Q: What does HSE06-D3//r²SCAN+rVV10 give for OH adsorbed on Si(100)-(2×1), with one NH2 and one H on each dimer, and every NH2 on the same side of the row (coverage 0.85 per nm², intact) (remark: not checked against measurements; a bond of the surface opens)?
A: The E_ad (negative values indicate attraction to the surface) is -2.86 eV.